| Formula | Case | Functional | Remark | Average absolute ¹⁷O quadrupole coupling constant C_Q for 33 sites [MHz] | Lower end of the range of ¹⁷O C_Q magnitudes across 33 sites [MHz] | ¹⁷O C_Q magnitude (max of 33 sites) [MHz] | 1σ width of the distribution of oxygen-17 quadrupolar coupling (C_Q) magnitudes over 33 sites [MHz] | Mean magnitude of the nuclear quadrupole coupling constant C_Q of ¹⁷O over the 6 sites bonded to 2 Ga [MHz] | Mean magnitude of the nuclear quadrupole coupling constant C_Q of ¹⁷O over the 4 sites bonded to 2 In [MHz] |
|---|---|---|---|---|---|---|---|---|---|
| amorphous InGaO_x (In/Ga = 1/2) | hydroxyl's O at interstitial H (charge -1; with two electrons trapped on metals) | r²SCAN | such values missed their lab check; a learned potential made the glass; some sites may ionize in a larger cell; some sites aren't minima in HSE06; most sites include a lasting rearrangement of the glass; most sites are probably less stable than at charge +1 | 5.74 | 2.45 | 7.20 | 1.16 | 6.53 | 6.26 |